First-principles data

Within DFT (PBE), a neutral niobium-on-aluminum antisite defect (site 1 of 5) in NbWAl10 (P312) (supercell of 36 atoms) is found to have a D(E) averaged from about 0.4 eV below to about 0.4 eV above E_F of 0.252 states/eV per atom.